{"compound": "InP containing 10^17.05 Zn atoms/cm³, grown at 800 °C and anion richness 0.7 (0 = anion-poor, 1 = anion-rich)", "method": "VASP (PBEsol with hybrid band edges)", "common logarithm of the number of holes per cubic centimeter": 17.03, "solid solubility as log10(atoms/cm³)": 18.42, "μ − μ_sat [eV]": -0.543}
{"compound": "lithium calcium hydride LiCaH3", "space_group": "P4/mbm", "method": "HSE06", "calculated band gap E_g [eV]": 2.23}
{"compound": "lithium hafnium platinum antimonide Li2HfPtSb2", "space_group": "P-4m2", "method": "r2SCAN+rVV10", "enthalpy of formation [eV/atom]": -0.67}
{"compound": "WS2, doped with 10^20.34 cm⁻³ Ta, grown at 650 °C with anion share 0.3", "method": "VASP (PBEsol with hybrid band edges)", "remark": "an upper limit", "common logarithm of the compensating charge per cubic centimetre": 12}
{"compound": "cadmium telluride CdTe", "system": "start: r²SCAN", "method": "G0W0@r2SCAN", "smallest direct quasiparticle gap from G0W0 on top of r2SCAN [eV]": 1.80, "G₀W₀/r²SCAN gap difference E_g(direct) − E_g(fundamental) [eV]": 0.00, "measured": "band gap = 1.5 eV (zinc blende)"}
{"compound": "cesium lithium indium sulfide Cs2Li3InS4", "space_group": "Ibam", "method": "r2SCAN", "average volume per atom [Å3/atom]": 25.1}
{"compound": "titanium aluminum germanide Ti10Al3Ge3", "space_group": "P-62m", "method": "r2SCAN", "D_calc [g/cc]": 4.90, "energy above the lowest-energy combination of other phases [meV atom⁻¹]": 33, "atomization energy per atom [eV/atom]": 4.86, "density of states at the Fermi level [per eV per atom]": 0.40}
{"compound": "Ac-Pt-Sn compound AcPt2Sn2", "space_group": "I4/mmm", "method": "r2SCAN", "D_calc [g/cc]": 12.02, "atomization energy per atom [eV/atom]": 5.21, "density of states at the Fermi level [per eV per atom]": 0.412}
{"compound": "AgGeSb2Te5", "space_group": "P3m1", "method": "r2SCAN+rVV10", "calculated band gap E_g [eV]": 0.00}
{"compound": "rubidium beryllium fluoride RbBe2F5", "space_group": "P321", "method": "r2SCAN", "calculated band gap E_g [eV]": 7.99}
{"compound": "strontium aluminum sulfide SrAl2S4", "space_group": "P4/nbm", "method": "r2SCAN+U, at the ground state's structure", "estimated energy gap from the Eu²⁺ 5d level to the bottom of the conduction band [eV]": 1.01}
{"compound": "Zn-doped (10^17.98 cm⁻³) InAs alloyed with 47% GaAs and grown at 720 °C with an anion share of 0.57", "method": "HSE (33% exact exchange) defect energies in mass action", "common logarithm of the number of holes per cubic centimeter": 17.91, "common logarithm of the compensating charge per cubic centimetre": 12.62, "solid solubility as log10(atoms/cm³)": 19.71, "μ − μ_sat [eV]": -0.663}
{"compound": "TiN: the TiN(001) surface with 1 N, 1 O and 2 H added, structure 775734", "method": "Our DFT code (PBEsol)", "energy relative to the initial configuration [eV]": -0.45}
{"compound": "AcAuTl", "space_group": "F-43m", "method": "r2SCAN", "total magnetic moment per atom [μB/atom]": 0.00}
{"compound": "Zr4Ta3C3N5", "space_group": "Cm", "method": "r2SCAN", "total magnetic moment per atom [μB/atom]": 0.00}
{"compound": "SrMgF4", "space_group": "Cmc21", "method": "r2SCAN, with faces that a learned potential relaxed and DFT didn't", "E_f (5 nm NP, from slabs relaxed by MLIP, not DFT) [eV/atom]": -3.937}